Simulation summary

Compound, Symmetry, Method, Remark, net spin moment [μB per atom]
ScMnCoNi3, R3m, r2SCAN, -, 1.16
Ti2BiKO6, R3, r2SCAN+rVV10, -, 0.00
KTa2NbO8, Cmcm, r2SCAN+rVV10, -, 0.00
GdAlF6, Fm-3m, PBE, -, 0.88
CdBr2, P-3m1, HSEsol, -, 0.00
Ni3Lu2P4, P-4m2, r2SCAN, -, 0.00
La2KCl5, I4/mcm, HSE06+D3, -, 0.00
Co2Ta2HfSi3, Cmcm, PBE, -, 0.00
FeWP2, P21/m, r2SCAN, -, 0.00
CuBr, P63/mmc, r2SCAN+rVV10, -, 0.00
β-NbH, -, r2SCAN, -, 0.00
Th2AsN2, P-3m1, r2SCAN+rVV10, the magnetic order is undecided, 0.00